Simulation summary

Compound	Symmetry	System	Functional	Remark	Result
Na4TeO5	I4	+1% biaxial strain in the (110) plane	HSE06 hybrid DFT	-	unit-cell edge length c 4.902 Å; volumetric mass density 3.781 g/cm^3; nearest-neighbor distance averaged over all atoms 2.058 Å; min. Na–1NN distance 2.296 Å; longest Na bond length in the first coordination shell 2.830 Å; εzz (z normal to the (110) plane) -0.354 %
Pb3Te4	C2/m, monoclinic	-	DFT-LDA	doubtful: it includes the strain energy of another functional's geometry	formation energy from the elements -0.23 eV atom⁻¹
Tl2NaKCl8	I-4, tetragonal	-	r2SCAN meta-GGA	-	V/N 28.6 Å^3/atom
thiourea (CH4N2S)	Pnma	at 2 GPa	rVV10	-	theoretical direct gap Eg,dir 3.037 eV
Ru2Mo	C2/m, monoclinic	uniaxial strain ∥ [100]: +2%	AM05	-	DOS near EF (about ±0.2 eV) 0.836 states/eV per atom; E_strained − E_unstrained 7.389 meV per atom; uniaxial stress (+ tensile, − compressive) 8.311 GPa
beta-acetonitrile (ethanenitrile)	-	at 2 GPa	MN15-L	doubtful	hole conductivity effective mass (directional harmonic mean) 1.563 mₑ
Pb3SSe2	P-3m1, trigonal	-	DFT-LDA	doubtful: it includes the strain energy of another functional's geometry	formation energy from the elements -0.54 eV atom⁻¹
IrZr3	Pm-3n, cubic	-	r2SCAN meta-GGA	-	volumetric mass density 9.801 g/cm^3; nearest-neighbor distance averaged over all atoms 2.782 Å; cell parameter a 5.405 Å; average of the 14 shortest interatomic distances from the Zr site 3.140 Å
In4C2SSe	I-4, tetragonal	-	PET-OMat-S+D3(BJ) (machine-learned potential)	-	bulk elastic modulus 77 GPa
Cs2InSb	P21/m	-	RS-DDH	-	theoretical band gap 0.95 eV
Mn6CrTi5	Immm, orthorhombic	uniaxial strain ∥ [010]: +3%, transverse dimensions constant	r2SCAN meta-GGA	-	DOS near EF (about ±0.4 eV) 0.996 states/eV per atom; E_strained − E_unstrained 12.36 meV per atom; uniaxial stress (+ tensile, − compressive) 10.24 GPa
HfBi2SnO6	R3, rhombohedral	-	MACE-MPA-0 (machine-learned potential)	-	lowest Γ-point phonon frequency excluding acoustic modes (imaginary reported as negative) 58.00 1/cm
La2Ni4CuSi3	P-4m2	-1.5% biaxial strain in the (110) plane	optB88-vdW	-	DOS near EF (about ±0.2 eV) 0.674 states/eV per atom
ZnAu2Ba2	C2/m, monoclinic	+1.6% biaxial (001) strain at constant perpendicular cell length	r2SCAN meta-GGA	-	nearest-neighbor distance averaged over all atoms 2.970 Å; min. Ba–1NN distance 3.359 Å; longest Ba bond length in the first coordination shell 3.634 Å
In3NaSb2Te2	P-4m2, tetragonal	lattice fixed to that of AgIn3Sb2Te2	GW (G0W0 from HSE06)	-	theoretical direct gap Eg,dir 1.351 eV
Cr2ScSi2	I4/mmm, tetragonal	lattice fixed to that of SmCr2Si2	r2SCAN+SOC	-	DOS near EF (about ±0.2 eV) 0.808 states/eV per atom; maximum local spin moment 1.472 μ_B; largest absolute orbital contribution to an atom's magnetic moment 0.005 μ_B
BiTaSrO6	P312, trigonal	-	HSE06 hybrid DFT	-	theoretical direct gap Eg,dir 3.224 eV; hole conductivity effective mass (directional harmonic mean) 5.190 mₑ
Sc2CrCo3	R-3m	-	SevenNet-l3i5 (machine-learned potential)	-	VRH shear modulus G 36.10 GPa; Young's modulus (Voigt–Reuss–Hill average) 99.54 GPa; elastic stiffness constant C11 193.6 GPa; elastic stiffness constant C12 106.1 GPa; elastic stiffness constant C13 99.97 GPa; elastic stiffness constant C33 233.2 GPa
GaIn3N3Sb	P3m1, trigonal	uniaxial strain ∥ [0001]: +1.5%	LAK	-	DOS near EF (about ±0.2 eV) 0.160 states/eV per atom
Sr2MgNbO6	C2/m	+3% biaxial strain in the (001) plane	PET-OMat-S (machine-learned potential)	-	E_strained − E_unstrained 14.57 meV per atom; mean in-plane stress σ∥ (positive = tensile) 5.698 GPa
Ge3SeTe2	Pmmn	-1% biaxial strain in the (100) plane	HSE06 hybrid DFT	-	theoretical band gap 0.61 eV
Mo6Ti7	R-3m, rhombohedral	-	r2SCAN meta-GGA	-	V/N 16.7 Å^3/atom
Zn3Cd3Se5Te	P3m1, trigonal	biaxial ε∥ = +0.8%, (0001) plane	DFT (PBEsol)	-	E_strained − E_unstrained 0.765 meV per atom; mean in-plane stress σ∥ (positive = tensile) 0.746 GPa
MgGaInS4	R3m, rhombohedral	-	SCAN+rVV10	-	formation energy from the elements -0.96 eV atom⁻¹
VRuPd2	P4/mmm	on the lattice of VRuCo2	DFT (PBEsol)	-	θD from the mean sound velocity 623.9 K
PtHfSr2O6	Fm-3m, cubic	-	mBJ	doubtful	CBM effective mass 0.47 mₑ
CrW2Te4Se2	P3m1, trigonal	FM ordering	r2SCAN+rVV10	-	V/N 24.8 Å^3/atom
ZrRu2Sn	Fm-3m	-	r2SCAN meta-GGA	-	cell parameter a 6.439 Å; volumetric mass density 10.25 g/cm^3; nearest-neighbor distance averaged over all atoms 2.788 Å
Sc4FeZn	P4/mmm	-	MACE-MPA-0 (machine-learned potential)	-	lowest Γ-point phonon frequency excluding acoustic modes (imaginary reported as negative) 72.15 1/cm
AlWO4	C2/m, monoclinic	-	r2SCAN meta-GGA	-	optical absorption threshold at 10 per micron 3.506 eV; refractive index at 589 nm 2.575; k (589 nm) 0.024; refractive index at 193 nm 1.602
C5H5Cl3Zr	P2_1/m, monoclinic	at 1.5 GPa	rVV10	-	V/N 13.4 Å^3/atom
Hf3TiO8	I-42m	-	HSE06 hybrid DFT	-	theoretical direct gap Eg,dir 5.404 eV